Simulation summary

LiMo2O3(OH) [Cm, No. 8] by r2SCAN+U -> ρ 5.22 g/cm³
hexagonal Fe3Sn by r²SCAN -> ρ 8.40 g/cm³, energy above the convex hull of competing phases 68 meV per atom, cohesive energy (E_coh) 4.23 eV per atom, DOS(E_F) 0.55 per eV per atom
Ni7Pd [Fm-3m, No. 225] by r²SCAN -> ρ 9.60 g/cm³, energy above the convex hull of competing phases 41 meV per atom, cohesive energy (E_coh) 4.55 eV per atom, DOS(E_F) 1.27 per eV per atom
Cu2ZnSnSe2S2 [Fmm2, No. 42] by r²SCAN -> ρ 5.17 g/cm³, energy above the convex hull of competing phases 21 meV per atom, cohesive energy (E_coh) 3.45 eV per atom
Na3Li2SbO5 [C2/m, No. 12] by r²SCAN -> ρ 3.65 g/cm³, energy above the convex hull of competing phases 48 meV per atom, cohesive energy (E_coh) 3.92 eV per atom
HgTe5 [P3221, No. 154] by r²SCAN -> ρ 6.60 g/cm³, energy above the convex hull of competing phases 20 meV per atom, cohesive energy (E_coh) 2.02 eV per atom
WTe2O7 [Pmn21] by r2SCAN+D4 -> ρ 5.82 g/cm³, energy above the convex hull of competing phases 65 meV per atom
CoBeB [Cmcm] by GGA-PBEsol -> ρ 5.72 g/cm³, energy above the convex hull of competing phases 68 meV per atom, DOS(E_F) 0.47 per eV per atom
MgSb2Te4 [R-3m, No. 166] by r2SCAN+rVV10 -> ρ 5.92 g/cm³, energy above the convex hull of competing phases 14 meV per atom, cohesive energy (E_coh) 2.86 eV per atom
Na4Pd2O [C2/c, No. 15] by GGA-PBEsol -> ρ 4.77 g/cm³, energy above the convex hull of competing phases 79 meV per atom, DOS(E_F) 0.22 per eV per atom
Ba2LaAuO6 [C2/m] by r²SCAN -> ρ 7.39 g/cm³, energy above the convex hull of competing phases 12 meV per atom, cohesive energy (E_coh) 5.11 eV per atom
Zr2Ga [I4/mcm, No. 140] by r²SCAN -> ρ 6.86 g/cm³, energy above the convex hull of competing phases -13 meV per atom, cohesive energy (E_coh) 5.26 eV per atom, DOS(E_F) 0.84 per eV per atom